rVV10 run on CSe2 (space group P63/mmc), at 4 GPa finished: N(E) within ~0.4 eV of EF = 0.585 states/eV per atom, enthalpy relative to the P42/mnm phase = 663.8 meV atom⁻¹
DFT-r2SCAN run on MgPd4O8 (space group #166), under +1.2% shear between [11-20] and [1-100] (remark: doubtful: the cells may differ in a second way, such as a distortion that only some of them made, so their differences needn't come from the stated change) finished: N(E) within ~0.4 eV of EF = 0.484 states/eV per atom
DFT-HSE06 run on Ce3Pt4Ge2Si2 (space group Immm), at 4.5 GPa (remark: doubtful: the cells may be in different spin or electronic states, so their differences needn't come from the stated change) finished: N(E) within ~0.4 eV of EF = 0.447 states/eV per atom, degree of spin polarisation around EF = 4.80 %
BEEF-vdW run on paramontroseite vanadium dioxide, ε_[001] = -1%, uniaxial finished: N(E) within ~0.4 eV of EF = 0.509 states/eV per atom, degree of spin polarisation around EF = 95.45 %, largest local magnetic moment (spin contribution) = 1.050 μ_B
DFT-r2SCAN run on ZrIrSi (space group Pnma), on the lattice of NbIrSi finished: N(E) within ~0.4 eV of EF = 0.483 states/eV per atom, arithmetic mean of the Voigt and Reuss shear moduli = 148.5 GPa, VRH-averaged elastic modulus E = 382.4 GPa, Voigt-Reuss-Hill Poisson ratio ν_VRH = 0.288, polycrystalline longitudinal elastic wave velocity vl = 6.540 km/s, transverse wave speed cT in a polycrystalline solid = 3.570 km/s
MS-B86bl run on YRu4Sn6 (space group #121) finished: N(E) within ~0.4 eV of EF = 0.585 states/eV per atom
DFT-HSE06 run on Cr4SbP7 (space group #1), at 20 gigapascals finished: N(E) within ~0.4 eV of EF = 0.147 states/eV per atom
DFT-r2SCAN run on AgAu5In4Sb4 (space group #2), at 6 gigapascals finished: N(E) within ~0.4 eV of EF = 0.342 states/eV per atom